Calculated properties

Ta4NbRe3 (Pmmm), (111) surface by DFT-r2SCAN -> E_vac − EF 4.38 eV
hexagonal LiFe₆Ge₆ (0001) (P6/mmm) by DFT-r2SCAN -> E_vac − EF 5.00 eV
tetragonal Au₂RhIn (106) (P4/mmm) by DFT-r2SCAN -> E_vac − EF 4.84 eV
Fe4Ni5Zn (Pmmm), (110) surface by DFT-r2SCAN -> E_vac − EF 4.85 eV
Ti6PtSb (Pm-3), (221) surface by DFT-r2SCAN -> E_vac − EF 3.53 eV
monoclinic Ti₅NbC₆ (10-1) (C2/m) by DFT-r2SCAN -> E_vac − EF 4.20 eV
hexagonal ScNi₅ (21-30) (P6/mmm) by DFT-r2SCAN -> E_vac − EF 4.06 eV
orthorhombic Ce₃OsSi (110) (Fmmm) by DFT-r2SCAN -> E_vac − EF 2.85 eV
rhombohedral Fe₆Co (21-37) (R-3m) by DFT-r2SCAN -> E_vac − EF 4.14 eV
Fe8Ir (I4/mmm), (100) surface by DFT-r2SCAN -> E_vac − EF 3.71 eV
ScRh3Al2 (P-3m1), (11-20) surface by DFT-r2SCAN -> E_vac − EF 4.37 eV
MnIr2Al4 (R-3m), (0001) surface by DFT-r2SCAN -> E_vac − EF 4.10 eV